Zn6Hg2S6TeSe [No. 44] (-1.6% biaxial strain in the (001) plane) was studied in PBEsol, where its reciprocal of the direction-averaged inverse hole effective mass equals 0.218 mₑ, its strain energy equals 2.769 meV atom⁻¹ and its average in-plane stress (σxx + σyy)/2 (tensile > 0) equals -1.208 GPa.
Within r2SCAN+rVV10, MnI2 [No. 12] (on the lattice of MnAt2) is found to have a reciprocal of the direction-averaged inverse hole effective mass of 0.780 mₑ and a maximum local spin moment of 4.651 μB. Measurements on unstrained MnI2 (trigonal, P-3m1) find an ordered moment of 4.6 μB (for Mn, 1.3 K).
Ru2As2TeSe [No. 2] was studied in MS-B86bl (remark: doubtful), where its reciprocal of the direction-averaged inverse hole effective mass equals 0.501 mₑ.
cubic KCdF3 [No. 221] (on the lattice of RbCdF3) was studied in r2SCAN (remark: doubtful), where its reciprocal of the direction-averaged inverse hole effective mass equals 1.041 mₑ.